NbO<sub>2</sub> (Pa-3) by PBEsol -> formation enthalpy -2.41 eV atom⁻¹; vs experiment: NbO2 (I41/a): formation enthalpy -796.2 kJ/mol (298 K)
CaBiSe<sub>3</sub> (C2/m) by HSE06 -> formation enthalpy -0.92 eV atom⁻¹
Li<sub>2</sub>PbSe<sub>3</sub> (Imm2) by LDA -> formation enthalpy -0.66 eV atom⁻¹
HfZrZnN (C2/m) by r2SCAN+SOC (remark: doubtful: it includes the strain energy of another functional's geometry) -> formation enthalpy -1.08 eV atom⁻¹
FeNi<sub>5</sub> (P4/mmm) by MACE-MPA-0 (machine-learned potential) -> formation enthalpy -0.02 eV atom⁻¹
Hf<sub>3</sub>STe<sub>2</sub>Se<sub>3</sub> (P1) by optB88-vdW (remark: doubtful: it includes the strain energy of another functional's geometry) -> formation enthalpy -1.26 eV atom⁻¹
CuHg<sub>2</sub>ScSe<sub>4</sub> (I-4) by SevenNet-l3i5 (machine-learned potential) -> formation enthalpy -0.58 eV atom⁻¹
Pd<sub>5</sub>Al (C2/m) by r2SCAN-L -> formation enthalpy -0.41 eV atom⁻¹
PtIn<sub>2</sub> (I4/mcm) by vdW-DF-cx -> formation enthalpy -0.39 eV atom⁻¹
B4N3P (Pm) by PET-MAD-S 1.6+D3(BJ) (machine-learned potential) -> formation enthalpy -0.67 eV atom⁻¹
CsRb2Br3F6 (C2/m) by mBEEF -> formation enthalpy -2.00 eV atom⁻¹
BiSb<sub>3</sub>P<sub>4</sub>S<sub>4</sub> (P1) by PET-MAD-S 1.6+D3(BJ) (machine-learned potential) -> formation enthalpy -0.10 eV atom⁻¹
Sn<sub>2</sub>GeSSe<sub>5</sub> (P3m1) by r2SCAN+D3(BJ) -> formation enthalpy -0.34 eV atom⁻¹
Cs2Na2HgAs2 (R-3m) by PBEsol -> formation enthalpy -0.36 eV atom⁻¹
NbPt (Pmma) by LDA -> formation enthalpy -0.67 eV atom⁻¹
Mo<sub>2</sub>Ru (P-3m1) by rev-vdW-DF2 (remark: doubtful: it includes the strain energy of another functional's geometry) -> formation enthalpy 0.18 eV atom⁻¹
La<sub>2</sub>PtCu (Amm2) by r2SCAN -> formation enthalpy -0.74 eV atom⁻¹
NaPS<sub>3</sub> (Immm) by PET-OMAD-S (machine-learned potential) -> formation enthalpy -0.55 eV atom⁻¹
hexagonal TaB<sub>2</sub> by r2SCAN+rVV10 -> formation enthalpy -0.68 eV atom⁻¹; vs experiment: formation enthalpy -50.2 kcal/mol
ZrMoSi<sub>4</sub>C<sub>6</sub> (Pmm2) by MS1 -> formation enthalpy 0.04 eV atom⁻¹
LaTi2MgC (P4/mmm) by PET-OMat-S (machine-learned potential) -> formation enthalpy -0.02 eV atom⁻¹
Sr<sub>2</sub>Mg<sub>2</sub>PdPtSi<sub>4</sub> (C222) by WC -> formation enthalpy -0.63 eV atom⁻¹
Ge3SSeTe (Cm) by PET-OMat-S (machine-learned potential) -> formation enthalpy -0.17 eV atom⁻¹
MgZrPd<sub>2</sub> (P4/mmm) by r2SCAN (remark: doubtful: it includes the strain energy of another functional's geometry) -> formation enthalpy -0.67 eV atom⁻¹